DFT results

According to r2SCAN+rVV10, EuAg16Hg7Ge8Te16Se16 [P2] has a ΔE$_{f}$ of -0.20 eV atom⁻¹.
At the DFT (r2SCAN) level, Cu21 Mn3 O32 P5 Si3 [P1, triclinic] shows a ΔE$_{f}$ of -1.42 eV atom⁻¹.